Computed values

RuCo5Cu (P-6m2), +2.4% [0001]/[1-100] shear strain by DFT (PBE) => average nearest-neighbor distance 2.469 angstrom, minimum first-shell coordination distance d_min of Co 2.414 angstrom, longest Co bond length in the first coordination shell 2.626 angstrom